First-principles data

Within r2SCAN+D3(BJ)-ATM, the TiNb2Mo3 (010) surface in Cmm2, No. 35 (4.5 Å thick) is found to have a density of states within about 0.2 eV of the Fermi level of 1.175 states/eV per atom.
Ni2PtAuBi6 in Pm, No. 6 was studied in HSE06, where its volume equals 23.8 Å³/atom.